At the DFT (PBEsol) level, CaCd<sub>2</sub> (Imma, no. 74) shows a phonon-limited temperature coefficient of resistivity α (300 K) of 0.34 % per K.